DFT results

According to r²SCAN, Cu3Ni4Si [I4/mmm, no. 139] has a shear modulus G of 69 GPa and a Young's modulus of 186 GPa.

According to r2SCAN+rVV10, BaF8Sc2 [C2, no. 5] has a shear modulus G of 25 GPa and a Young's modulus of 64 GPa.

According to r2SCAN+rVV10, monoclinic AsFeO4 [P21/c, no. 14] has a shear modulus G of 39 GPa and a Young's modulus of 102 GPa.

According to r2SCAN+D4, TaNbW2S8 [Pmm2] has a shear modulus G of 33 GPa and a Young's modulus of 83 GPa.

According to r2SCAN+rVV10, GeMnTe3 [R-3, no. 148] has a shear modulus G of 14 GPa and a Young's modulus of 36 GPa.

According to r²SCAN, O9Rb2Si3Th [P63/m, no. 176] has a shear modulus G of 30 GPa and a Young's modulus of 77 GPa.

At the r²SCAN level, BaCu3Ga2 [Cmcm, no. 63] shows a shear modulus G of 33 GPa and a Young's modulus of 86 GPa.

According to r²SCAN, Ca3GaGe3 [Imm2, no. 44] has a shear modulus G of 37 GPa and a Young's modulus of 90 GPa.

According to r2SCAN+rVV10, CoDySn2 [P4/nmm, no. 129] has a shear modulus G of 21 GPa and a Young's modulus of 58 GPa.

At the r²SCAN level, Au6CdMg3 [P21/m, no. 11] shows a shear modulus G of 26 GPa and a Young's modulus of 71 GPa.

According to r²SCAN, Mg4Se5Zn [R3m, no. 160] has a shear modulus G of 19 GPa and a Young's modulus of 51 GPa.

At the r2SCAN+U level, FeLiO10Si4 [P2/c, no. 13] shows a shear modulus G of 36 GPa and a Young's modulus of 85 GPa.

According to r2SCAN+rVV10, CuAu-type BiNa has a shear modulus G of 17 GPa and a Young's modulus of 43 GPa.

At the r²SCAN level, CaCu2Sr [Pmma, no. 51] shows a shear modulus G of 17 GPa and a Young's modulus of 44 GPa.

At the r²SCAN level, La31V [P4/mmm, no. 123] shows a shear modulus G of 13 GPa and a Young's modulus of 32 GPa.

At the r²SCAN level, CN4Zr5 [R-3m, no. 166] shows a shear modulus G of 165 GPa and a Young's modulus of 408 GPa.

According to r2SCAN+U, GeNi16O48Si15 [P1, no. 1] has a shear modulus G of 60 GPa and a Young's modulus of 155 GPa.

At the r2SCAN+rVV10 level, STeZn2 [Cm, no. 8] shows a shear modulus G of 30 GPa and a Young's modulus of 77 GPa.

According to r²SCAN, Ba15CaO4F24 [Cm] has a shear modulus G of 21 GPa and a Young's modulus of 56 GPa.

According to r²SCAN, Sc2Cu2In [P4/mbm] has a shear modulus G of 47 GPa and a Young's modulus of 120 GPa.

According to r²SCAN, AuSbSr2 [Fm-3m, no. 225] has a shear modulus G of 24 GPa and a Young's modulus of 60 GPa.

According to r²SCAN, Ir3O8Ru [Immm, no. 71] has a shear modulus G of 108 GPa and a Young's modulus of 287 GPa.

At the r2SCAN+rVV10 level, Bi8CuGa15P8 [C2, no. 5] shows a shear modulus G of 29 GPa and a Young's modulus of 75 GPa.

According to r²SCAN, In2O5Zn2 [R3m, no. 160] has a shear modulus G of 48 GPa and a Young's modulus of 130 GPa.